First-principles data

PBE+D3(BJ) predicts that Bi2Sb2P3I3 (space group Cm, no. 8) (under biaxial strain of -1% in the (001) plane) has a lattice parameter a of 21.57 angstrom, a unit-cell parameter b of 3.850 angstrom, a cell length c of 7.294 angstrom, a density of 6.256 g/cc, an average nearest-neighbor distance ⟨d_NN⟩ of 2.716 angstrom and a shortest Bi nearest-neighbour distance of 2.643 angstrom.
DFT-PBE predicts that MoCoSi (space group F-43m) (-3% biaxial strain in the (001) plane, other dimensions held) has a net spin moment of 0.19 Bohr magnetons per atom.
DFT-PBE predicts that Bi2PtIn2 (space group C2/c, no. 15) (under biaxial strain of +3.6% in the (001) plane) has a longest Bi bond length in the first coordination shell of 2.987 angstrom and an ε_zz (z normal to the (001) plane) of -4.661 %.
HSE06@PBE predicts that TaNaSO2 (space group P4/mmm, no. 123) (biaxially strained by +2% in the (110) plane, cell otherwise fixed) has a computed E_g of 2.50 eV.
PET-OMat-S (machine-learned potential) predicts that SnLiCsN2 (space group P-4m2, no. 115) (under biaxial strain of +1% in the (001) plane) has an atomic volume of 20.1 Å³/atom.
DFT-PBE predicts that VNbTi2O8 (space group Cmm2, no. 35) has a ΔH_f of -2.76 eV per atom.
optB88-vdW predicts that NiCuCo (space group P3m1, no. 156) has an electronic DOS in a window of about ±0.2 eV centered on the Fermi energy of 1.045 states/eV per atom, a mean Fermi velocity ⟨v_F⟩ of 3.042 10⁵ m/s, a spin polarisation near the Fermi level of -67.00 % and a largest on-site spin moment of 1.531 μ_B.
vdW-DF-C09 gives InBAsSb (space group R3m, no. 160) a ΔH_f of 0.14 eV per atom.
DFT-PBE predicts that Ta2Sb (space group P63/mmc, no. 194) has an atomic volume of 19.3 Å³/atom.
mBJ predicts that SiGeO4 (space group P21/c, no. 14) (biaxially strained by +2.25% in the (001) plane, cell otherwise fixed) has a harmonic average of the effective mass of holes over crystal directions of 1.614 m_0.
DFT-r2SCAN gives ZrBaO2Se (space group P4/mmm, no. 123) (pressurized to 10 GPa) a lowest Γ-point phonon frequency excluding acoustic modes (imaginary reported as negative) of -124.1 cm⁻¹.
PET-OMat-S (machine-learned potential) predicts that Sn3Si5Ge8 (space group Cm, no. 8) (Cm chemical order, 50% hetero-pairs) has a bulk modulus B_0 of 59 GPa.
DFT (LDA) predicts that W2S3Te (space group P3m1, no. 156) has a CBM effective mass of 0.43 m_0.
DFT-PBEsol gives TiSi2C3 (space group P63mc) a bulk modulus B_0 of 199 GPa.
RPBE predicts that ReB2 (space group Pmmn) has an electronic DOS in a window of about ±0.2 eV centered on the Fermi energy of 0.294 states/eV per atom.
DFT-PBEsol predicts that Ga2Fe3Mn3 (space group Amm2, no. 38) (under biaxial strain of +1.5% in the (010) plane) has a lattice parameter a of 4.145 angstrom, a unit-cell parameter b of 4.997 angstrom, a cell length c of 8.964 angstrom, a density of 8.438 g/cc, an average nearest-neighbor distance ⟨d_NN⟩ of 2.434 angstrom and a shortest Mn nearest-neighbour distance of 2.386 angstrom.